Within r²SCAN, F diffusion along the Σ7 (21-30)[0001] symmetric tilt grain boundary in hcp Ru (remark: this method missed its lab check) is found to have an activation energy including any defect formation (along [0001]) of 0.75 eV, an activation energy including any defect formation (along [4-510]) of 2.87 eV, an activation energy in the easiest direction minus the bulk's of -1.19 eV and an activation energy in the easiest direction minus the bulk's, plus the segregation energy of -3.33 eV.
diffusion of carbon along the Σ3 (112)[1-10] symmetrical tilt grain boundary in face-centered cubic copper was studied in GGA-PBEsol (remark: the same calculation in r2SCAN missed its lab check), where its activation energy including any defect formation (along [1-10]) equals 0.59 eV, its activation energy including any defect formation (along [11-1]) equals 1.39 eV, its activation energy in the easiest direction minus the bulk's equals -0.60 eV and its activation energy in the easiest direction minus the bulk's, plus the segregation energy equals -1.22 eV.
Within RPBE, B diffusion along the Σ19 (116)[1-10] symmetric tilt grain boundary in bcc Mo (remark: the same calculation in r2SCAN missed its lab check; may depend on the cell's width) is found to have an activation energy including any defect formation (along [33-1]) of 3.01 eV, an activation energy in the easiest direction minus the bulk's of 0.09 eV and an activation energy in the easiest direction minus the bulk's, plus the segregation energy of -3.01 eV.
oxygen diffusing along a symmetric Σ3 (111)[1-10] tilt grain boundary in BCC tungsten was studied in RPBE (remark: the same calculation in r2SCAN missed its lab check), where its activation energy including any defect formation (along [1-10]) equals 1.31 eV, its activation energy including any defect formation (along [11-2]) equals 1.31 eV, its activation energy in the easiest direction minus the bulk's equals 1.10 eV and its activation energy in the easiest direction minus the bulk's, plus the segregation energy equals -2.25 eV.